First-principles data

Al2Mg3O8Si (Cm, No. 8), +1% biaxial strain in the (010) plane, other dimensions held by r2SCAN → calculated smallest direct gap 4.335 eV
CdMgSe3Zn (Imm2, No. 44) by PBEsol → mean electron mass 0.11 m_e
BaS3Sn (Cmcm, No. 63) by r2SCAN → energy of formation -1.27 eV/atom
Ag2BiCl6Li (R3, No. 146) by SCAN → volume 24.1 Å³/atom
Cr2AuSe4 (Fd-3m) by HSE06 → volume 21.5 Å³/atom
C10H8Cl2F2N2Pt (P-1, No. 2), at 1 GPa by HSE06+D3(BJ) → calculated smallest direct gap 3.720 eV
CdMnO5Sr2 (Immm, No. 71) by PBEsol (remark: not the ground state) → volume 13.3 Å³/atom
BaO8V3 (C2/m, No. 12) by PBEsol+DMFT → largest lasting moment of a d shell in the paramagnet 0.925 μB, largest instantaneous moment of a d shell 1.528 μB
CsVAs2O7 (C2), +4.5% biaxial strain in the (010) plane, other dimensions held by CAM-B3LYP → largest spin moment on one atom 1.868 μB
As4Sn3 (P-43m, No. 215), at 1 GPa by LDA (remark: without LO-TO splitting) → top optical phonon 231 cm-1
ordered AlGaS2.5Se0.5 (C2, No. 5) by SCAN → energy of formation -0.87 eV/atom
MoSi2V2 (P4/mbm, No. 127), on the lattice of Ta2MoSi2 by PET-OMat-S (machine-learned potential) → shear modulus (Hill average) 67.15 GPa, Young's modulus (Hill average) 166.8 GPa, elastic constant C11 229.1 GPa, elastic constant C12 93.67 GPa, elastic constant C13 62.99 GPa, elastic constant C33 127.0 GPa
GeMg2Te4 (I-42m, No. 121), on the lattice of Mg2SiTe4 by HSE06 → bulk modulus 24 GPa
TiNi2Si6 (P-3m1), -2% biaxial strain in the (0001) plane by r2SCAN → density of states within about 0.2 eV of the Fermi level 0.341 states/eV per atom, mean in-plane stress, positive in tension -7.109 GPa
PtZn8 (I4/mmm, No. 139) by PBEsol → density of states within about 0.2 eV of the Fermi level 0.248 states/eV per atom
Pt2S4Se2Sn (P3m1, No. 156), +0.75% biaxial strain in the (0001) plane by HSE06+D3 → calculated band gap 1.14 eV
Ag2MgSSiTe3 (P1, No. 1) by PBEsol → volume 27.7 Å³/atom
antifluorite magnesium germanide, +2% biaxial strain in the (111) plane by optB88-vdW → calculated smallest direct gap 0.805 eV; vs measured: unstrained Mg2Ge (fluorite, Fm-3m): smallest direct gap = 1.6 eV (Γ15 to Γ1 transition, from optical spectra)
CdCu2In2Se5 (Cm, No. 8), -1.6% biaxial strain in the (001) plane by PBE0 → calculated band gap 1.23 eV
NbNiTa (Fmmm, No. 69) by r2SCAN → energy of formation -0.21 eV/atom
CaIr3RhSr (R-3m, No. 166) by r2SCAN → density of states within about 0.4 eV of the Fermi level 0.899 states/eV per atom
CoPtO4 (I41md), no spin by LDA → density of states within about 0.4 eV of the Fermi level 0.810 states/eV per atom
Al2CoNi (Fm-3m, No. 225) by PBEsol+SOC → density of states within about 0.2 eV of the Fermi level 0.698 states/eV per atom, largest spin moment on one atom 0.307 μB, largest orbital moment on one atom, in size 0.016 μB
SbSe2 (C2/m, No. 12), -2% biaxial strain in the (001) plane by r²SCAN+D3(BJ) → calculated band gap 0.89 eV